According to r2SCAN, cubic ordered Hf0.5Ti0.5V2 (F-43m, no. 216) has a volume per atom of 16 Å^3/atom. At the r2SCAN+rVV10 level, triclinic C15H10Cl2O (P-1, no. 2) shows a volume per atom of 11 Å^3/atom. At the r2SCAN level, hexagonal CoSc6Sb2 (P-62m, no. 189) shows a lightness in the CIE L*a*b* color space of 71, a CIE 1976 a* coordinate of 3, a CIELAB b* of 3 and a CIE 1976 a,b chroma of 4. According to r2SCAN, orthorhombic Sn8RhY4 (Pmm2, no. 25) has an interband contribution to ε_2 at 0.5 eV of 84, an interband contribution to ε_2 at 0.75 eV of 52, an interband contribution to ε_2 at 1 eV of 35, an interband contribution to ε_2 at 1.25 eV of 23, an interband contribution to ε_2 at 1.5 eV of 19 and an interband contribution to ε_2 at 2 eV of 18. According to r2SCAN, tetragonal Ir5VSc2B2 (P4/mbm, no. 127) has an enthalpy of formation of -0.9 eV per atom. At the r2SCAN level, tetragonal Rh4TiLa2Sb3 (P-4m2, no. 115) shows a volume per atom of 21 Å^3/atom. At the r2SCAN level, hexagonal PtSr2 (P-62m, no. 189) shows a calculated band-gap energy (incl. SOC) of 0.00 eV. According to r2SCAN, hexagonal Co6Fe6La2P7 (P-6, no. 174) has a magnetic moment per atom of 0.2 μB/atom.